Simulation summary

r2SCAN+rVV10 gives the reaction O(surface) + Br2(g) → 2 Br(surface) + 1/2 O2(g) on initially bare bixbyite Y2O3(111), after replacing 3.1 O per nm² by 2 Br each (1.94 nm² cell) (remark: not checked against measurements; a rebuilt layer, which a real surface needn't reach) a mean ΔE_rxn from zero up to this coverage of -1.82 eV.